Q: What does TM give for a N_i[0] center in N4 O1 Ti8 (space group No. 115) (26-atom cell)?
A: The density of states within about 0.4 eV of the Fermi energy is 0.554 states/eV per atom.

Q: What does hybrid DFT (HSE06) give for the (100) facet of Cu1 Na1 Te3 Zr1 (space group No. 62) (22.1 Å film)?
A: The calculated smallest direct gap is 0.584 eV.